Calculated properties

- diamond cubic Si (Fd-3m), B on Si's site next to a vacancy of Si, charge 0, spin 1/2, about Cs symmetry, nucleus: Si with 3 Si at 2.37 to 2.47 Å, 3.7 Å from the atom with the most spin, mean of 2 alike: DD-PBE0 on HSE06 geometries (remark: the isotropic part lacks core polarization) isotropic hyperfine constant a(²⁹Si) -48.1 MHz, silicon-29 dipolar hyperfine coupling constant (A∥ − A_iso)/2 -3.19 MHz